Within r2SCAN on r2SCAN+rVV10 geometries, a free-standing (100) film of 8 cation layers cut from tetragonal (P42/nmc) HfO2 (indexed on a 3.6 × 3.6 × 5.2 Å cell, 2×1 cell, bare) (remark: not checked against measurements; it may have no barrier to the lower form; only metastable) is found to have a surface energy per unit area (mean of both faces) of 1.8 J m⁻², an energy difference E − Em (m: bulk monoclinic P21/c phase) of 663.4 meV per cation and a magnitude of the vacuum-level step across the film of 1.61 eV. Within LDA on r2SCAN+rVV10 geometries, a free-standing rutile (P42/mnm) TiO2(001) slab with 10 cation layers ((2×2) surface cell of 84 Å², 4 HF adsorbed per side) (remark: not checked against measurements) is found to have a surface energy per unit area (mean of both faces, relative to the crystal and free HF at 0 K) of 0.0 J m⁻² and an E_ads per HF on the clean slab (negative if exothermic) of -2.143 eV. a free-standing (101) film of 6 cation layers cut from rutile (P42/mnm) GeO2 (2×1 cell, with 1 × (O replaced by 2 Cl) on each face per 46 Å² cell) was studied in r2SCAN on r2SCAN+rVV10 geometries (remark: not checked against measurements), where its surface energy per unit area (mean of both faces, relative to the crystal and free HCl and H2O at 0 K) equals 1.3 J m⁻², its energy above bulk rutile (P42/mnm) plus free HCl and H2O at 0 K equals 312.2 meV per cation, its ΔE_rxn per O exchanged for 2 Cl (clean-slab reference, HCl consumed, H2O formed, negative if favored) equals -1.434 eV and its magnitude of the vacuum-level step across the film equals 0.05 eV. Within PBEsol on r2SCAN+rVV10 geometries, a free-standing rutile (P42/mnm) SnO2(110) slab with 6 cation layers (bare 2×1 slab) (remark: not checked against measurements) is found to have a surface energy per unit area (mean of both faces) of 1.2 J m⁻², an energy relative to bulk rutile (P42/mnm) of 258.6 meV per cation and a magnitude of the vacuum-level step across the film of 0.00 eV. an unsupported (110) nanosheet comprising 6 cationic layers of orthorhombic Pbcn-ZrO2 (Miller indices referred to a 5.0 × 5.6 × 5.2 Å cell, clean surface, symmetry-constrained) was studied in r2SCAN on r2SCAN+rVV10 geometries (remark: not checked against measurements; the Pbcn crystal isn't quite a minimum; keeps its phase only while its symmetry is held), where its surface energy per unit area (mean of both faces) equals 1.5 J m⁻², its energy difference E − Em (m: bulk monoclinic P21/c phase) equals 434.0 meV per cation and its magnitude of the vacuum-level step across the film equals 0.00 eV. Within PBEsol on r2SCAN+rVV10 geometries, an unsupported (110) nanosheet comprising 4 cationic layers of orthorhombic Pbcn-Hf0.5Zr0.5O2 (indexed using lattice parameters 5.0, 5.7 and 5.2 Å, alternating planes of hafnium and zirconium, uptake of 3 H2O per 39 Å² cell on each face) (remark: the same calculation in r2SCAN+rVV10 missed its lab check; it may have no barrier to the lower form; only metastable) is found to have a surface energy per unit area (mean of both faces, relative to the crystal and free H2O at 0 K) of -0.4 J m⁻² and an E_ads per H2O on the clean slab (negative if exothermic) of -1.439 eV.